Formula, Space group, Case, Theory, Result, measured
CdTi2C, P63/mmc, -, r2SCAN, density ρ 6.13 g/cm^3; cohesive energy (E_coh) 5.14 eV atom⁻¹; D(E_F) 0.463 per eV per atom, -
orthorhombic Cr7C3, -, -, PBEsol, density ρ 7.31 g/cm^3; energy above the lowest-energy combination of other phases -16 meV atom⁻¹; D(E_F) 0.81 per eV per atom, Cr7C3 (phase not stated): density = 6.92 g/cm³ (X-ray density)
Mo4Y4O11, Pbam, -, r2SCAN, density ρ 6.36 g/cm^3; energy above the lowest-energy combination of other phases -43 meV atom⁻¹; cohesive energy (E_coh) 6.65 eV atom⁻¹, -
Nb3WSe8, Cm, -, r²SCAN+rVV10, density ρ 6.93 g/cm^3; energy above the lowest-energy combination of other phases 9 meV atom⁻¹; cohesive energy (E_coh) 5.10 eV atom⁻¹; D(E_F) 0.20 per eV per atom, -
SnMnCu2, Fm-3m, -, r2SCAN, density ρ 8.37 g/cm^3; energy above the lowest-energy combination of other phases 71 meV atom⁻¹; cohesive energy (E_coh) 3.55 eV atom⁻¹; D(E_F) 0.25 per eV per atom, -
K2ZnSbS4H, P-1, -, r2SCAN, density ρ 2.94 g/cm^3; energy above the lowest-energy combination of other phases -9 meV atom⁻¹; cohesive energy (E_coh) 3.13 eV atom⁻¹, -
monoclinic WFeSr2O6, -, -, r²SCAN+U, density ρ 6.69 g/cm^3; energy above the lowest-energy combination of other phases -20 meV atom⁻¹, -
Nb4MgSr23O32, Cm, -, r2SCAN, density ρ 4.78 g/cm^3; energy above the lowest-energy combination of other phases 95 meV atom⁻¹; cohesive energy (E_coh) 5.59 eV atom⁻¹, -
ThB6, Pm-3m, -, r2SCAN, density ρ 7.11 g/cm^3; energy above the lowest-energy combination of other phases -31 meV atom⁻¹; cohesive energy (E_coh) 6.68 eV atom⁻¹; D(E_F) 0.20 per eV per atom, "density = 6.99 g/cm³ (cubic), cohesive energy = 6.26 eV per atom (cubic, atomization energy from thermochemical data at 298 K)"
M-TaHoO4, -, -, r2SCAN, density ρ 9.37 g/cm^3; energy above the lowest-energy combination of other phases -62 meV atom⁻¹, -
rock-salt TaC, -, -, r2SCAN, density ρ 14.43 g/cm^3; energy above the lowest-energy combination of other phases -29 meV atom⁻¹; cohesive energy (E_coh) 8.43 eV atom⁻¹; D(E_F) 0.30 per eV per atom, "density = 14.5 g/cm³ (cubic, 293 K), cohesive energy = 8.49 eV per atom (NaCl type)"
CsSbO2, C2/c, -, r2SCAN, density ρ 4.94 g/cm^3; energy above the lowest-energy combination of other phases -37 meV atom⁻¹; cohesive energy (E_coh) 3.84 eV atom⁻¹, -
Ti4AlN3, P63/mmc, -, r2SCAN, density ρ 4.81 g/cm^3; energy above the lowest-energy combination of other phases -22 meV atom⁻¹; cohesive energy (E_coh) 6.22 eV atom⁻¹; D(E_F) 0.15 per eV per atom, density = 4.7 g/cm³ (413 MAX phase)
zinc-blende SiC, -, -, r²SCAN+rVV10, density ρ 3.23 g/cm^3; energy above the lowest-energy combination of other phases -324 meV atom⁻¹; cohesive energy (E_coh) 6.59 eV atom⁻¹, "density = 3.18 g/cm³ (whiskers, mostly beta), cohesive energy = 6.15 eV per atom (zincblende)"
GaCd2CuSe2S2, Cm, -, r²SCAN+rVV10, density ρ 5.23 g/cm^3; energy above the lowest-energy combination of other phases 124 meV atom⁻¹; cohesive energy (E_coh) 3.27 eV atom⁻¹, -
PtTm, Pnma, -, r2SCAN, density ρ 14.44 g/cm^3; energy above the lowest-energy combination of other phases -90 meV atom⁻¹; D(E_F) 0.51 per eV per atom, -
Pb7CuZr8O24, P1, -, B3LYP, density ρ 7.23 g/cm^3; energy above the lowest-energy combination of other phases 59 meV atom⁻¹, -
Be3Mn, P4/mmm, -, r2SCAN, density ρ 3.93 g/cm^3; energy above the lowest-energy combination of other phases 72 meV atom⁻¹; cohesive energy (E_coh) 3.77 eV atom⁻¹; D(E_F) 0.32 per eV per atom, -
Zr5Pb4BaO15, Cm, -, r2SCAN, density ρ 7.48 g/cm^3; energy above the lowest-energy combination of other phases 33 meV atom⁻¹; cohesive energy (E_coh) 6.26 eV atom⁻¹, -
beta-Cu4Ti, -, spin-paired calculation, r2SCAN, density ρ 8.13 g/cm^3; cohesive energy (E_coh) 4.14 eV atom⁻¹; D(E_F) 0.461 per eV per atom, -
Ti12Hf3Ba16SiO48, R3m, spin-paired calculation, HSE06, density ρ 6.50 g/cm^3, -
Ag8Hg4Ge3TaTe8S8, C2, -, r²SCAN+rVV10, density ρ 6.47 g/cm^3; energy above the lowest-energy combination of other phases 110 meV atom⁻¹; cohesive energy (E_coh) 3.11 eV atom⁻¹; D(E_F) 0.10 per eV per atom, -
Y3SbTe2, P-3m1, -, r²SCAN+rVV10, density ρ 6.11 g/cm^3; energy above the lowest-energy combination of other phases 16 meV atom⁻¹; cohesive energy (E_coh) 5.00 eV atom⁻¹; D(E_F) 0.48 per eV per atom, -
Zn5Se4S, I-4m2, -, r2SCAN, density ρ 5.08 g/cm^3; energy above the lowest-energy combination of other phases 6 meV atom⁻¹; cohesive energy (E_coh) 2.91 eV atom⁻¹, -
lautite (CuAsS), Pnma, -, PBEsol, density ρ 5.00 g/cm^3; energy above the lowest-energy combination of other phases 9 meV atom⁻¹; D(E_F) 0.06 per eV per atom, "CuAsS (lautite, Pna21): density = 4.9 g/cm³"
Mo4O11, Pmc21, -, r²SCAN+U, density ρ 3.99 g/cm^3; energy above the lowest-energy combination of other phases 9 meV atom⁻¹, -
GaCuPd4, C2/m, -, r2SCAN, density ρ 10.96 g/cm^3; energy above the lowest-energy combination of other phases 16 meV atom⁻¹; cohesive energy (E_coh) 4.24 eV atom⁻¹; D(E_F) 0.33 per eV per atom, -
calcite-type InBO3, R-3c, -, r²SCAN+rVV10, density ρ 5.54 g/cm^3; energy above the lowest-energy combination of other phases -95 meV atom⁻¹; cohesive energy (E_coh) 5.81 eV atom⁻¹, -
Th3N4, R-3m, -, r2SCAN, density ρ 10.50 g/cm^3; energy above the lowest-energy combination of other phases -234 meV atom⁻¹; cohesive energy (E_coh) 7.12 eV atom⁻¹, "density = 10.5 g/cm³ (rhombohedral, theoretical density)"
beta-CdAu, -, -, PBEsol, density ρ 14.07 g/cm^3; energy above the lowest-energy combination of other phases 9 meV atom⁻¹; D(E_F) 0.25 per eV per atom, "CdAu (trigonal, P31m): density = 14.02 g/cm³ (298 K, X-ray density, X-ray diffraction)"
half-Heusler NiMgSb, -, -, r²SCANh, density ρ 6.25 g/cm^3; energy above the lowest-energy combination of other phases -42 meV atom⁻¹, -
Hg8PdAs15, P1, -, r²SCAN+rVV10, density ρ 7.88 g/cm^3; cohesive energy (E_coh) 2.30 eV atom⁻¹; D(E_F) 0.27 per eV per atom, -